Task: estimate the r2SCAN result for CaMgSi₂Al (I4̄m2, #119) (same cell size and shape as CaMgGa₂Al).
Answer: density of states within about 0.2 eV of the Fermi energy 0.348 states/eV per atom, orientationally averaged unscreened plasma frequency 4.841 eV, unscreened plasma energy in the basal plane 3.650 eV, free-carrier plasma energy in the c direction 6.607 eV, product of resistivity and electron mean free path, averaged over directions 15.67 10⁻¹⁶ Ω m² and basal-plane resistivity scaling figure of merit (ρ_0λ) 25.37 10⁻¹⁶ Ω m²

Q: What does r²SCAN+rVV10 give for the Pt-Cu compound PtCu₄ (I4/m, #87)?
A: The density of states within about 0.2 eV of the Fermi energy is 0.306 states/eV per atom.